According to BEEF-vdW, SnNiCu<sub>2</sub> (Fm-3m) has an a of 6.126 Å. Experimentally, it has a = 5.984 Å (D0_3).

According to DFT (r2SCAN), triclinic TlSbS<sub>2</sub> (remark: of the electrons alone, at long wavelengths) has a refractive index n of 2.90 and a birefringence of 0.625.